We ran DFT-r2SCAN on LaCo3Ni2 in P6/mmm and found that its La 5d orbital occupancy per atom is 2.6, its centre of gravity of the occupied La 5d states with respect to the Fermi energy is -2.79 eV, its La 4f orbital occupancy per atom is 0.3, its centre of gravity of the occupied La 4f states with respect to the Fermi energy is -1.79 eV, its Co 3d orbital occupancy per atom is 7.7 and its centre of gravity of the occupied Co 3d states with respect to the Fermi energy is -2.37 eV.
We ran r²SCAN+rVV10 on K2AcUSe4 in P2/m and found that its U 5f orbital occupancy per atom is 3.1, its occupied U 5f band center relative to the valence band maximum is -0.56 eV, its Se 4p orbital occupancy per atom is 4.8 and its occupied Se 4p band center relative to the valence band maximum is -3.36 eV.